Simulation summary

* TiS3(001) (P21/m)/Ag2SO4(111) (Fddd): r2SCAN+rVV10 with HSE06 band edges VBM of TiS3 relative to Ag2SO4 0.415 eV, CBM of TiS3 relative to Ag2SO4 -1.66 eV
* InOF(101) (Fddd)/FeSi(110) (P213): r2SCAN+rVV10 with HSE06 band edges VBM of InOF relative to FeSi -2.43 eV, CBM of InOF relative to FeSi -0.740 eV
* Pnma InSbS3(001) on F-43m CdTe(111)B: r2SCAN+rVV10 with HSE06 band edges VBM of InSbS3 relative to CdTe -1.38 eV, CBM of InSbS3 relative to CdTe -0.519 eV
* NaTlO2(10-14) (R-3m)/SnO2(110) (P42/mnm): r2SCAN+rVV10 with HSE06 band edges VBM of NaTlO2 relative to SnO2 0.837 eV, CBM of NaTlO2 relative to SnO2 -0.189 eV
* CaSnO3(01-12) (R-3)/SrSnO3(010) (Pnma): r2SCAN+rVV10 with HSE06 band edges VBM of CaSnO3 relative to SrSnO3 -0.579 eV, CBM of CaSnO3 relative to SrSnO3 0.651 eV
* Ba2Bi2O5(100) (P21/c)/ZrO2(101) (P42/nmc): r2SCAN+rVV10 with HSE06 band edges VBM of Ba2Bi2O5 relative to ZrO2 1.50 eV, CBM of Ba2Bi2O5 relative to ZrO2 -1.47 eV
* MgCl2(0001) (P-3m1)/InSe(0001) (R3m): r2SCAN+rVV10 with HSE06 band edges VBM of MgCl2 relative to InSe -3.27 eV, CBM of MgCl2 relative to InSe 2.61 eV
* CuInSe2(101) (I-42d)/BaSnO3(110) (Pm-3m), lattice match 2: r2SCAN+rVV10 with HSE06 band edges VBM of CuInSe2 relative to BaSnO3 2.36 eV, CBM of CuInSe2 relative to BaSnO3 0.519 eV
* Ba2ZnBi2(010) (Ibam)/Rb2SnCl6(100) (Fm-3m): r2SCAN+rVV10 with HSE06 band edges VBM of Ba2ZnBi2 relative to Rb2SnCl6 4.08 eV, CBM of Ba2ZnBi2 relative to Rb2SnCl6 0.338 eV
* Sc2Si2O7(110) (C2/m)/Y2GeO5(20-1) (C2/c): r2SCAN+rVV10 with HSE06 band edges VBM of Sc2Si2O7 relative to Y2GeO5 -0.580 eV, CBM of Sc2Si2O7 relative to Y2GeO5 -0.0552 eV
* KInTe2(110) (I4/mcm)/MoTe2(0001) (P63/mmc): r2SCAN+rVV10 with HSE06 band edges VBM of KInTe2 relative to MoTe2 0.824 eV, CBM of KInTe2 relative to MoTe2 1.23 eV
* WO3(001) (P4/nmm)/CaWO4(001) (I41/a): r2SCAN+rVV10 with HSE06 band edges VBM of WO3 relative to CaWO4 -0.750 eV, CBM of WO3 relative to CaWO4 -4.67 eV
* C2/c CaAl4O7(110) on C2/m Gd3BiO3(20-1): r2SCAN+rVV10 with HSE06 band edges (remark: 4f levels left out) VBM of CaAl4O7 relative to Gd3BiO3 -4.90 eV, CBM of CaAl4O7 relative to Gd3BiO3 0.354 eV
* SrO(100) (Fm-3m)/CaCrO4(101) (I41/amd): r2SCAN+rVV10 with HSE06 band edges VBM of SrO relative to CaCrO4 1.91 eV, CBM of SrO relative to CaCrO4 3.13 eV
* MoS2(0001) (P63/mmc)/GdScO3(110) (Pnma): r2SCAN+rVV10 with HSE06 band edges (remark: 4f levels left out) VBM of MoS2 relative to GdScO3 0.377 eV, CBM of MoS2 relative to GdScO3 -4.46 eV
* CsS(101) (Immm)/Y3TaO7(100) (C2221): r2SCAN+rVV10 with HSE06 band edges VBM of CsS relative to Y3TaO7 1.84 eV, CBM of CsS relative to Y3TaO7 -0.525 eV
* TlI(001) (Cmcm)/Ba2ZrS4(001) (I4/mmm): r2SCAN+rVV10 with HSE06 band edges VBM of TlI relative to Ba2ZrS4 0.384 eV, CBM of TlI relative to Ba2ZrS4 1.27 eV
* RuP2(010) (Pnnm)/SiC(110) (F-43m), lattice match 4: r2SCAN+rVV10 with HSE06 band edges VBM of RuP2 relative to SiC 0.551 eV, CBM of RuP2 relative to SiC -0.626 eV
* GeSe(100) (Pnma)/GaS(0001) (P63/mmc): r2SCAN+rVV10 with HSE06 band edges VBM of GeSe relative to GaS 1.14 eV, CBM of GeSe relative to GaS 0.192 eV
* MgCl2(0001) (P-3m1)/B6P(0001) (R-3m): r2SCAN+rVV10 with HSE06 band edges VBM of MgCl2 relative to B6P -2.14 eV, CBM of MgCl2 relative to B6P 1.66 eV
* NaTmS2(10-14) (R-3m)/SnO2(100) (P42/mnm): r2SCAN+rVV10 with HSE06 band edges (remark: 4f levels left out) VBM of NaTmS2 relative to SnO2 2.53 eV, CBM of NaTmS2 relative to SnO2 2.85 eV
* MnTiO3(10-14) (R-3)/Ba2ZrS4(001) (I4/mmm): r2SCAN+rVV10 with HSE06 band edges VBM of MnTiO3 relative to Ba2ZrS4 -0.489 eV, CBM of MnTiO3 relative to Ba2ZrS4 1.51 eV
* SrBi2Ta2O9(110) (Cmc21)/WSe2(0001) (P63/mmc): r2SCAN+rVV10 with HSE06 band edges VBM of SrBi2Ta2O9 relative to WSe2 -1.90 eV, CBM of SrBi2Ta2O9 relative to WSe2 0.425 eV
* I4/m Ga2Te5(100) on P63mc CdS(10-10): r2SCAN+rVV10 with HSE06 band edges VBM of Ga2Te5 relative to CdS 0.450 eV, CBM of Ga2Te5 relative to CdS -0.246 eV
* Nd2S3(101) (Pnma)/Rb2Se(110) (Fm-3m): r2SCAN+rVV10 with HSE06 band edges (remark: 4f levels left out) VBM of Nd2S3 relative to Rb2Se -0.326 eV, CBM of Nd2S3 relative to Rb2Se -1.53 eV
* ZnGa2O4(100) (Fd-3m)/SiSe2(010) (Ibam): r2SCAN+rVV10 with HSE06 band edges VBM of ZnGa2O4 relative to SiSe2 -2.73 eV, CBM of ZnGa2O4 relative to SiSe2 -0.963 eV
* BaBiO3(001) (C2/m)/Sc2O2S(0001) (P63/mmc): r2SCAN+rVV10 with HSE06 band edges VBM of BaBiO3 relative to Sc2O2S 0.220 eV, CBM of BaBiO3 relative to Sc2O2S -2.43 eV
* F-43m CdSe(110) on Cmc21 Rb2S3(100): r2SCAN+rVV10 with HSE06 band edges VBM of CdSe relative to Rb2S3 -0.317 eV, CBM of CdSe relative to Rb2S3 -1.32 eV
* InGaSb2(100) (P-4m2) [zincblende (110)]/Cu3TaSe4(110) (P-43m): r2SCAN+rVV10 with HSE06 band edges VBM of InGaSb2 relative to Cu3TaSe4 0.958 eV, CBM of InGaSb2 relative to Cu3TaSe4 -1.32 eV
* MgF2(110) (P42/mnm)/AlInAs2(100) (P-4m2) [zincblende (110)]: r2SCAN+rVV10 with HSE06 band edges VBM of MgF2 relative to AlInAs2 -5.91 eV, CBM of MgF2 relative to AlInAs2 2.32 eV
* BaS(100) (Fm-3m)/NaMgAs(001) (P4/nmm): r2SCAN+rVV10 with HSE06 band edges VBM of BaS relative to NaMgAs -1.18 eV, CBM of BaS relative to NaMgAs 0.130 eV
* 6H SiC(0001)B/ZrS2(0001) (P-3m1): r2SCAN+rVV10 with HSE06 band edges VBM of SiC relative to ZrS2 0.253 eV, CBM of SiC relative to ZrS2 1.50 eV